Computed values

According to DFT-PBEsol, MgMn2Hg2Te5 (space group Cm) (FM) has a net magnetic moment μ of 1.00 Bohr magnetons per atom.

According to v2-sregTM, Fe2InN (space group P63/mmc) has a net magnetic moment μ of 0.43 Bohr magnetons per atom.

According to TASK, Ba3MnO4 (space group R-3c) has a net magnetic moment μ of 0.63 Bohr magnetons per atom.

At the DFT-PBEsol level, FeCo2PtN (space group P4/mmm) (at 9 GPa) shows a net magnetic moment μ of 1.16 Bohr magnetons per atom.

At the r2SCAN+rVV10 level, Fe3PdNi12 (space group P4/mmm) shows a net magnetic moment μ of 1.12 Bohr magnetons per atom.

At the SCAN level, ZrCrSi4C6 (space group Pmm2) (-1% uniaxial deformation along [001]) shows a net magnetic moment μ of 0.16 Bohr magnetons per atom.

According to DFT (LDA), paramontroseite VO2 (space group Pnma) (+2% uniaxial strain along [001], other dimensions held) has a net magnetic moment μ of 0.33 Bohr magnetons per atom.

According to DFT (LDA), Co7Al (space group Fm-3m) ((001)-plane biaxial strain: +0.8%) has a net magnetic moment μ of 1.16 Bohr magnetons per atom.

At the DFT-HSE06 level, Co3Cu7 (space group Cm) shows a net magnetic moment μ of 0.60 Bohr magnetons per atom.

According to DFT (LDA), CsNiRhCl6 (space group P-31m) has a net magnetic moment μ of 0.22 Bohr magnetons per atom.

According to v2-sregTM, Fe3Pd5 (space group Cmmm) (spins ferromagnetic) has a net magnetic moment μ of 1.39 Bohr magnetons per atom.

According to PBEsol+SOC, HgMn3Se3Te (space group P3m1) (remark: not the ground state) has a net magnetic moment μ of 1.87 Bohr magnetons per atom.